First-principles data

Al3Fe2Si in Fd-3m, Pt_Fe, sublattice concentration 1/8 by PBEsol → density of states within about 0.4 eV of the Fermi level 0.568 states/eV per atom, spin polarisation near the Fermi level -0.72 %, net spin moment of the cell 0.250 μB, largest spin moment on one atom 0.044 μB
Hf3N4Ta in Pmm2, C_i^0, 32-atom simulation cell by HSE06 → density of states within about 0.4 eV of the Fermi level 0.224 states/eV per atom